Cu in #225, foreign Au atom on the (111) crystal face, unreconstructed vicinal (557), A-type steps, 12.4 Å terraces, Au adatom attached to the step, one per 7.6 Å of step length
functional: GGA-PBEsol
height above the unrelaxed step edge: 0.00 Å
offset from the unrelaxed step edge towards the lower terrace: 2.15 Å
shortest Au-Cu distance: 2.54 Å